- Ga3Al9O16N2 [P1], far pair: r2SCANh+D4 calculated energy gap between occupied and unoccupied states 3.036 eV, M_tot per cell 2 μB, maximum spin magnetic moment on a single atom 0.621 μB
- FeCoSi4 [R-3m]: SevenNet-l3i5 (machine-learned potential) formation energy -0.46 eV atom⁻¹
- TaNb₂C₃ [I4/mmm]: PBEsol D(E) averaged from about 0.4 eV below to about 0.4 eV above EF 0.327 states/eV per atom
- SiO2 [C2], As substituting for O (site 3 of 5), 1 in 16: r2SCAN+D3(BJ) calculated largest energy gap near the Fermi level 2.437 eV, calculated energy gap between occupied and unoccupied states 1.748 eV; vs experimental value: undoped SiO2 (amorphous): band gap 8.9 eV (approximate)
- (010)-oriented Zn₄S₃Se surface [Cm], thickness t = 9.8 Å: MACE-MPA-0 (machine-learned potential) surface formation energy 0.39 J m⁻²
- InGa₂N₃ [Imm2]: rev-vdW-DF2 (remark: doubtful: it includes the strain energy of another functional's geometry) formation energy -0.37 eV atom⁻¹
- Nb₂W₂Mo [C2/m]: PBE a 13.29 Å, cell length b 4.541 Å, cell parameter along the c axis 2.792 Å, theoretical density 12.94 g/cm^3, nearest-neighbor distance averaged over all atoms 2.768 Å, β angle of the conventional unit cell 98.18 deg
- (10-10)-oriented NiAs-type MgTe surface, thickness t = 10.9 Å: HSE06 electron affinity 4.04 eV